First-principles data

Formula, Space group, Case, expt., Functional, Remark, Calculated energy band gap [eV]
Ti5C2N3, Immm, biaxially strained by -1.5% in the (001) plane, -, PBEsol+DMFT, -, 0.00
Mg2Cd5STe6, Cm, -, -, PBE0-1/3, -, 2.90
In5Al3P4Sb4, R3m, -, -, BEEF-vdW, -, 0.00
SrFe2ZrO6, P4/mmm, -, -, TPSS, -, 0.00
Cd5Zn2S6Se, R3m, -, -, DFT-HSE06, -, 2.17
MoIrCo5Al, Amm2, biaxially strained by -1% in the (100) plane, -, DFT-PBEsol, -, 0.00
Mg2Hg2ZnSe5, Imm2, keeping the Mg2Cd2ZnSe5 lattice, -, B3LYP, -, 1.93
HfPt2Se5Te, P3m1, biaxially strained by +1.5% in the (0001) plane, -, DFT (LDA), -, 0.00
InGa7Se5S3, P3m1, at 4.5 GPa, -, PBEsol+D3, -, 0.87
RuNi3Al4, P4/mmm, -, -, N12-SX, -, 0.00
ScNb2O6, P21, +1% uniaxial strain parallel to [100], -, DFT-r2SCAN, -, 0.00
BaSr2CdTe4, P2/m, -, -, B1WC, -, 1.46
Cu2CdSnSeTe3, Cm, -3% uniaxial strain parallel to [100], -, DFT-r2SCAN, doubtful: the gap is so narrow that the bands may be crossed or inverted, 0.07
Y2C electride, R-3m, +5.4% shear strain between [0001] and [11-20], "unstrained Y2C (R-3m): band gap 0 eV (metallic, no gap)", BEEF-vdW, -, 0.00
LaCrO4, I41/a, NSP calculation, -, DFT-HSE06, -, 0.00
Ba2MoWO8, I-4, -, -, DFT-HSE06, -, 5.83
MgYIr4, F-43m, -, -, DFT-HSE06, -, 0.00
Hf3ZrO8, Amm2, -, -, evGW0@r2SCAN, -, 6.43
SiGe, P-4m2, biaxially strained by +1% in the (100) plane, "Si0.5Ge0.5 (alloy, amorphous): optical gap 1.43 eV (film, hydrogenated a-Si,Ge:H, about 50 at.% Ge, magnetron sputtered, Tauc plot)", B3LYP, -, 1.60
Sr3NiSb2O9, P-3m1, -, -, r2SCAN+SOC, -, 0.90
AuAlSnSe4, I-4, -, -, DFT-r2SCAN, -, 0.96
MgCu2SiSe4, Pmn21, -, -, DFT-HSE06, -, 2.15
MnZn4Cd2, I4/mmm, -, -, DFT-HSE06, not the ground state, 0.00
Rb4OsO4, C2/m, -, -, evGW0@r2SCAN, -, 2.94